When a NbN(110) slab in I4₁md (t_film = 5.1 Å) is calculated with TPSS, the ionization potential (IP) is 2.9 eV.
We ran DFT-LDA on a CuZnSe₂(112̄0) slab in R3m (t_film = 7.8 Å) and found that its vacuum work function is 5.8 eV.
We ran DFT-LDA on a PbFCl(112̄0) slab in P6₃/mmc (t_film = 8.5 Å) (remark: doubtful: it includes the strain energy of another functional's geometry) and found that its E_surf is 0.5 J/m^2.
When the Zn_Co defect in FeCoPtNi in Pmmm (doped with 12.5% zinc) is calculated with DFT (PBEsol), the density of electronic states g(E) within roughly 0.4 eV on either side of the Fermi level is 0.822 states/eV per atom, the spin polarization around the Fermi energy is -41.87 %, the total magnetization of the cell is 42.4 μB and the highest spin magnetic moment among all atomic sites is 2.857 μB.
When TaMoC₂ in P6̄m2 is calculated with DFT (PBEsol), the single-crystal elastic constant C13 is 165.4 GPa, the single-crystal elastic constant C33 is 827.9 GPa, the single-crystal elastic constant C44 is 171.1 GPa, the Hill-averaged Poisson ratio is 0.264, the longitudinal wave speed c_L in a polycrystal is 7.140 km s⁻¹ and the polycrystalline shear wave velocity is 4.046 km s⁻¹.
When a PtPdSe₂S₂(010) slab in P2₁/c (t_film = 11.1 Å) is calculated with DFT-LDA (remark: doubtful), the vacuum work function is 5.4 eV.
When the (100) surface of alpha-cristobalite-like CO2 in P41212 (4.0 Å film) is calculated with DFT (PBE) (remark: doubtful: it includes the strain energy of another functional's geometry), the E_surf is -0.7 J/m^2.
When the (110) surface of Heusler MnCo2Si in Fm-3m (5.9 Å film) is calculated with DFT (PBEsol), the density of electronic states g(E) within roughly 0.2 eV on either side of the Fermi level is 0.845 states/eV per atom, the spin polarization around the Fermi energy is 13.57 % and the highest spin magnetic moment among all atomic sites is 3.213 μB.
We ran r²SCAN+SOC on a PbBi(110) slab in P4/mmm (t_film = 7.5 Å) and found that its vacuum work function is 4.0 eV.
When SnSiC₂ in R3m is calculated with DFT (PBEsol), the ΔE_f is 0.4 eV per atom.
We ran DFT-LDA on a tetragonal NaBH₄(001) slab in P4₂/nmc (t_film = 11.6 Å) and found that its EA is 0.9 eV.
When a Ga₃AlSb₄(010) slab in Cm (t_film = 8.7 Å) is calculated with PBE+D4, the ionization potential (IP) is 4.6 eV.
We ran DFT (PBE) on the (001) surface of FeB in Cmcm (8.8 Å film) and found that its net spin moment is 0.7 μB per atom.
We ran DFT-LDA on a two-dimensional (2D) nanosheet of ZnGa₂S₄ and found that its ionization potential (IP) is 5.4 eV.
When the Mo_Hf defect in Hf₃NbN₄ in Pm3̄m (1 out of 12) is calculated with DFT (PBE), the unit-cell parameter a is 4.502 Å, the average distance from the dopant site to its 6 nearest neighbors is 2.270 Å and the per-atom volume change ΔV/V_0 is -0.789 %.
We ran PET-OMat-S (machine-learned potential) on NaLiGa₈ in C2/m and found that its V/N is 20 A^3/atom.
When C substituting for N (next to 3 Al and 1 Ga) in Ga2AlN3 in P3m1 (1 in 12) is calculated with DFT (PBE), the substitution energy E_sub is 4.1 eV.
We ran DFT (PBE) on a SnSi₃(101̄0) slab in P3̄m1 (slab thickness 7.0 Å, H-passivated) and found that its ionization potential (IP) is 4.4 eV.
When a two-dimensional (2D) nanosheet of MoVS₄ in Pmma (N = 2 layers) is calculated with PBE+D3(BJ), the average nearest-neighbor distance is 2.353 Å, the distance between the outermost atomic planes is 8.975 Å and the mean interlayer d-spacing is 5.902 Å.
When a two-dimensional (2D) nanosheet of PdTa₂S₃Se₃ in Cm (1 layer thick) is calculated with vdW-DF2 (remark: doubtful), the vacuum work function is 5.7 eV.
When a NiAg₃(111) slab in Pm3̄m (t_film = 9.0 Å) is calculated with EAM (force field), the E_surf is 1.0 J/m^2.
We ran DFT (PBE) on Hg₂Mg₃Zn₃S₄Se₄ in P1 and found that its hole effective mass (harmonic mean over directions) is 0.314 m_e and its energy of mixing ΔE_mix (reference states: HgZn₃S₂Se₂ and HgMg₃S₂Se₂, both in space group Cm) is 5.240 meV per atom.
We ran r2SCAN meta-GGA on an ε-FeSi(001) slab in P2₁3 (t_film = 11.1 Å) and found that its average nearest-neighbor distance is 2.290 Å, its film thickness measured between the outermost atomic centers is 9.796 Å and its shortest interatomic distance is 2.259 Å.
Measurements on bulk SnSe2 (CdI2 type, P-3m1) find a smallest direct gap of 1.97 eV (single crystal, 77 K, allowed direct transitions, optical absorption edge). We ran DFT-LDA on a two-dimensional (2D) nanosheet of CdI2-type SnSe₂ (N = 2 layers) and found that its theoretical minimum direct band gap is 0.855 eV.
We ran DFT (PBE) on a Zr₃WRu₂Si₃(010) slab in Amm2 (t_film = 11.8 Å) (remark: doubtful: it includes the strain energy of another functional's geometry) and found that its E_surf is 2.5 J/m^2.
We ran r²SCAN+D3(BJ) on a neutral Li interstitial in InGaS2 in P-6m2 (32-atom cell) and found that its maximum host-atom displacement is 0.087 Å.
When a GaAlP₂(010) slab in Pmc2₁ (t_film = 13.3 Å) is calculated with DFT (PBEsol), the average nearest-neighbor distance is 2.332 Å, the film thickness measured between the outermost atomic centers is 11.54 Å and the shortest interatomic distance is 2.265 Å.
When the As_Ge defect (site 2 of 2) in SnSi₄C₃Ge₂ in Cm (1 out of 6) is calculated with AM05 (remark: doubtful: it includes the strain energy of another functional's geometry), the substitution energy E_sub is 0.0 eV.
We ran PET-MAD-S 1.6+D3(BJ) (machine-learned potential) on Ga₈P₅N₃ in I4̄m2 and found that its Voigt–Reuss–Hill shear modulus is 62.65 GPa, its polycrystalline Young's modulus (Hill) is 158.1 GPa, its maximum phonon frequency at Γ (simulation cell) is 543.1 cm⁻¹, its energy of mixing ΔE_mix (reference states: GaN and GaP, both in space group F4̄3m) is 228.2 meV per atom, its Hill-averaged Poisson ratio is 0.262 and its Vickers hardness (empirical model) is 9.461 GPa.
We ran WC on a Mg₂Zn₂S₃Se(112̄0) slab in P3m1 (t_film = 3.9 Å) and found that its theoretical bandgap is 3.0 eV.
We ran MACE-MPA-0 (machine-learned potential) on CaMg9Fe2 in P6/mmm and found that its V/N is 22 A^3/atom.
We ran PBEsol+D3(BJ) on a two-dimensional (2D) nanosheet of LaI₂ in I4/mmm (1 layer thick) and found that its vacuum work function is 3.9 eV.